MgTiPt4Ga2 in Amm2, No. 38
functional: MACE-MPA-0 (machine-learned potential)
volume: 15.7 Å^3/atom

kyanite (Al2SiO5), uniaxial [100] strain of -1.6%
functional: r²SCAN
largest O–ligand distance in the first coordination shell: 1.980 Å
average strain perpendicular to the loading direction: 0.297 %

Zn4Be3Se3Te4 in R3m
functional: r²SCAN
heat of formation: -0.64 eV per atom

Na6Bi2SC4O16 in Fd-3, No. 203
functional: r²SCAN
heat of formation: -1.63 eV per atom